Computed values

HSE06 (partly with r2SCAN force constants) + T-matrix gives W on Al's site in alpha-Al2O3 (space group R-3c) (neutral, 3 unpaired electrons) (remark: not checked against measurements; leaves out scattering by the defect's spin or reorientation) a lowest resonant phonon-scattering frequency (sharp or broad, from the scattering phase shifts) of 4.1 THz.